hydroxylated monoclinic HfO2(001), with 7.6 bridging OH per nm², reaction O-H* + WF6 → O-WF5* + HF (first ligand exchange), calculated in a cell of 1.06 square nanometers by transition-state theory on rev-vdW-DF2//r²SCAN+rVV10 (remark: r2SCAN+rVV10 missed its lab check on barriers; a barrierless path may exist; other bonds change too; the saddle may be that of another motion) -> log10 of the pseudo-first-order rate constant (s⁻¹) for reaction of a free site with the gas at 1 Torr and 200 °C 1.2, log10 of the pseudo-first-order rate constant (s⁻¹) for reaction of a free site with the gas at 1 Torr and 300 °C 0.8, log10 of the pseudo-first-order rate constant (s⁻¹) for reaction of a free site with the gas at 1 Torr and 400 °C 0.6, log10 of the rate constant of crossing the barrier in s⁻¹ (from an intermediate, 100 °C) 0.3, log10 of the rate constant of crossing the barrier in s⁻¹ (from an intermediate, 200 °C) 2.9, log10 of the rate constant of crossing the barrier in s⁻¹ (from an intermediate, 300 °C) 4.6
W (space group Im-3m), compressive loading in the [110] direction, uniaxial stress state by r2SCAN meta-GGA -> transverse strain ε_[001] under an applied compressive strain of 0.8% 0.2 %, transverse strain ε_[001] under an applied compressive strain of 2% 0.5 %, transverse strain ε_[001] under an applied compressive strain of 4% 1.2 %, transverse strain ε_[001] under an applied compressive strain of 6% 2.1 %, transverse strain ε_[001] under an applied compressive strain of 8% 3.2 %, transverse strain ε_[001] under an applied compressive strain of 10% 4.8 %
splitting of a free IrBr(CO)3 molecule into neutral Ir(CO)3 and Br fragments by CCSD(T)//ωB97X-D3(BJ) (remark: not checked against measurements) -> bond dissociation energy (BDE) at 0 K 3.54 eV
zinc blende SiC, Fe atom occupying a Si lattice site, defect charge +1, spin moment 1 μ_B, 1×10²⁰ defects per cm³, phonon-electron scattering not included by HSE06 (partly with r²SCAN force constants) + T-matrix and Boltzmann transport (remark: the same calculation in r2SCAN missed its lab check on dopants that give free carriers; the defect's scattering is probably a little low; leaves out scattering by the defect's spin or reorientation; from a small supercell, whose images affect the defect strongly) -> mean defect-induced phonon scattering rate at 2 THz 0.17 ns⁻¹, mean defect-induced phonon scattering rate at 3 THz 1.0 ns⁻¹, mean defect-induced phonon scattering rate at 4 THz 4.5 ns⁻¹, mean defect-induced phonon scattering rate at 6 THz 160 ns⁻¹, mean defect-induced phonon scattering rate at 8 THz 120 ns⁻¹, mean defect-induced phonon scattering rate at 12 THz 81 ns⁻¹
Ag (space group Fm-3m), step edge parallel to [001] between (110) terraces, unreconstructed, monatomic step, from vicinal (650), terrace width 15.8 Å by r²SCAN+rVV10 on rescaled PBEsol geometries (remark: rough, as it depends on the slab's thickness; such dipoles came out smaller than the few measured ones) -> dipole moment per step-edge period μ_step (positive for a work function decrease) 0.072 D
Si, substitutional Se atom, charge +1, spin 1/2, about Td symmetry, nucleus: Si with 3 Si at 2.34 Å and 1 Se at 2.53 Å, with the most spin, mean of 4 alike by r²SCAN on HSE06 geometries -> Voronoi atomic spin population ρ 0.117 electrons
Zn and Ti co-doped wurtzite Al0.75Sc0.25N (8.33% and 8.33% of cation sites, respectively), 0 GPa, Al28Sc12Ti4Zn4N48 quasirandom supercell, single configuration by r2SCAN meta-GGA (remark: the same calculation in r2SCAN+rVV10 missed its lab check) -> ε_∞,⊥ 5.28, extraordinary component of the high-frequency dielectric tensor, E ∥ c 5.63
antipolar Pbca phase of ZrO2 with Lu and Ta substituted on 12.5% and 12.5% of the cation sites, respectively, 0 GPa, Zr24Lu4Ta4O64 quasirandom supercell, single configuration by HSE06 on r²SCAN+rVV10 geometries (remark: not checked against measurements) -> shift of the highest occupied level from its position in the polar Pca2_1 phase, using anion alignment -0.06 eV, conduction-band offset relative to the polar Pca21 phase (anion-aligned) -0.16 eV
a-SiO2 with an OH site density of 4.1 sites/nm², MoCl5 adsorbed on a full inhibitor layer of (dimethylamino)trimethylsilane (bound by SiMe3(NMe2) + H* → SiC3H9* + C2H7N; 2.8 per nm²), less one molecule per cell,, cell footprint 1.45 nm² by transition-state theory on HSE06-D3(BJ)//r²SCAN+rVV10 (remark: not checked against measurements; one patch of a glass that a learned potential made; the slab has a lower form; with estimated vibrations) -> Arrhenius activation energy of molecular desorption at 400 °C 0.67 eV, log10 of the molecular desorption rate constant in s⁻¹ at 250 °C 10.1, log10 of the molecular desorption rate constant in s⁻¹ at 400 °C 11.6, log10 of the molecular desorption rate constant in s⁻¹ at 550 °C 12.5
cubic Laves phase Al2La (space group Fd-3m), single-crystalline, specularity parameter p = 0, average over crystal orientations by r²SCAN + spin-orbit coupling + a Boltzmann size-effect model (remark: not checked against measurements; its bulk resistivity comes from a calculation that missed its lab check) -> ρ_film (5 nm, 295 K) 69.2 μΩ·cm, ρ_film (10 nm, 295 K) 60.4 μΩ·cm, ρ_film (20 nm, 295 K) 56.1 μΩ·cm, ρ_film (50 nm, 295 K) 53.6 μΩ·cm
perovskite CaTiO3 with 1 Y_Ti and 1 Ta_Ti substitutions in 8 formula units, lowest-energy configuration found, zero stress, space group P1, pseudocubic axes with a ≤ b ≤ c by r²SCAN+rVV10 (remark: not checked against measurements; includes local shifts around the defects) -> mean Ti polar displacement ⟨u_a⟩ 0.041 Å, average Ti polar off-centering along b 0.004 Å, site-averaged Ti polar displacement δ_c 0.009 Å
wurtzite AlN with 16.7% La on the cation sublattice, zero stress, one Al40La8N48 special quasirandom structure (SQS), single-domain by r²SCAN+rVV10 (remark: this method missed its lab check) -> piezoelectric coefficient d33 5.7 pm/V, piezoelectric coefficient d31 -2.8 pm/V, piezoelectric coefficient d15 -7.2 pm/V, effective piezoelectric coefficient d33,f of a clamped film along c 3.78 pm/V
organosilicate glass (SiCOH) in porous form (methyl:Si = 2:3, cell formula Si27C18O45H54), reaction Si-CH3 + HCl → Si-Cl + CH4 of one molecule with one Si-CH3 bond, single site chosen for a low-energy product: bond length 1.84 Å, Si under attack with 3 O and 1 C neighbors, departing C with 3 H and 1 Si neighbors and angles to the bond of 110°, 111° and 111° by r²SCAN+rVV10 (remark: the glass is a bond-switching model) -> ZPE correction to the energy of the reactant complex (relative to the isolated molecule and pristine glass) 0.05 eV, ΔZPE‡ relative to the separated gas molecule and glass host 0.06 eV, zero-point contribution to the reaction energy (referenced to the isolated molecule and the empty glass, by-product in the gas phase) 0.08 eV
gas-phase dissociative ionization e⁻ + VMe4 → VMe3 + CH3⁺ + 2 e⁻ by r²SCAN-D4//ωB97X-D3(BJ) (remark: not checked against measurements) -> 0 K thermochemical threshold energy 12.49 eV
a-Al2O3 with an OH site density of 7.2 sites/nm², WCl5 adsorbed on a full inhibitor layer of aniline (bound by aniline + OH* → C6H6N* + H2O; 4.5 per nm²), less one molecule per cell,, cell footprint 1.11 nm² by HSE06-D3(BJ)//r²SCAN+rVV10 (remark: not checked against measurements; one patch of a glass that a learned potential made; the slab has a lower form) -> energy change on adsorption of the intact molecule (negative if bound) -0.80 eV
underdense amorphous InGaZnO4 of density 4.75 g/cm³, O atom (bonded to 1 In and 2 Ga; 2.92 Å from the defect) at an O vacancy (charge 0; the missing O was bonded to 3 In; nearest metals In at 1.8 Å, In at 1.9 Å, In at 2.3 Å, Ga at 3.2 Å and Zn at 3.6 Å) by HSE06 on r²SCAN geometries (remark: such values missed their lab check; a learned potential made the glass) -> ¹⁷O C_Q 6.27 MHz
one Mn atom on a free-standing trigonal-prismatic (1H) WS2 monolayer missing one S atom from its upper face by r²SCAN+rVV10 (remark: this method missed its lab check) -> E_b at the lowest-energy site, relative to the free atom (positive = bound) 3.22 eV, ΔE_TS for atom permeation, referenced to the gas-phase atom 2.25 eV, adsorption energy at the most stable site relative to bulk Mn, negative if more stable than the bulk 0.23 eV, energy at the through-sheet saddle point with respect to bulk manganese 5.71 eV, most favourable site energy, adatom on the perfect sheet taken as zero -2.59 eV, energy at the through-sheet saddle point with respect to an adatom on the defect-free sheet 2.88 eV
L21 Cu2HfAl, r2SCAN lattice parameters and atomic positions by r²SCAN + Boltzmann transport with a constant mean free path (remark: this method missed its lab check) -> effective carrier density derived from the magnitude of the averaged Hall coefficient at 295 K 2.79 ×10²² cm⁻³, μ_H/λ at 295 K (mean free path λ in nm) 1.89 cm²/(V s)
gas-phase electron-impact dissociative ionization CF3CH2CF3 + e⁻ → H⁺ + CF3CHCF3 + 2e⁻, parent molecule: 1,1,1,3,3,3-hexafluoropropane by ωB97M-V//ωB97X-D3(BJ) -> 0 K thermochemical threshold energy 17.93 eV
an extra La atom in amorphous SiO2, charge +2, Fermi level at mid-gap, mean over cells' lowest sites by r²SCAN+rVV10 on r²SCAN geometries (remark: not checked against measurements; a learned potential made the glass; charge or spin leaves the guest in some cells) -> formation energy in the La-rich limit (bulk La reference) -1.03 eV, E_sol vs. isolated La atom -5.24 eV
β-Si3N4 (space group P63/m), Si on N's site next to interstitial H, charge -1, spin 1/2, on the N site with 3 Si at a mean 1.74 Å, about C1 symmetry, nucleus: Si with 4 N at 1.71 to 1.74 Å, 4.75 Å from the atom with the most spin by r²SCAN on HSE06 geometries (remark: this charge is never the stable one) -> Voronoi atomic spin population ρ 0.009 electrons
clean (001) surface of monoclinic WO3, ordered monolayer of the thiol C11H22S (R-SH → RS* + H*, R = undec-10-enyl, H* on a surface anion), surface density 1.84 molecules per nm², 1 in each cell by optB88-vdW on rev-vdW-DF2 geometries (remark: this kind of calculation missed its lab check; such changes were mostly too negative; protons moved, so the layer isn't quite the equation's product) -> work function shift ΔΦ on coating (vacuum-level step, excluding band bending) -1.16 eV
pristine Ru(0001), reaction RuO4 → RuO3* + O* at a full inhibitor layer of N,N-dimethylaniline (bound by PhNMe2 → C8H10N* + ½ H2; 1.9 per nm²), cell footprint 1.57 nm² by optB88-vdW//r²SCAN+rVV10 (remark: not checked against measurements; its electronic state is in doubt; other bonds change too; the inhibitors move aside, over an unknown barrier) -> ΔE, separated reactants → adsorbed products -3.74 eV
aqueous equilibrium [Ce(H2O)9]⁴⁺ + Cl⁻ ⇌ [CeCl(H2O)7]³⁺ + 2 H2O by r²SCAN-D4/SMD//B3LYP-D4 with no outer waters (remark: the same calculation in ωB97M-V/SMD missed its lab check; the method's mean absolute error on like measurements is 8.8 log units) -> log10 of the complex formation constant at 25 °C 11.7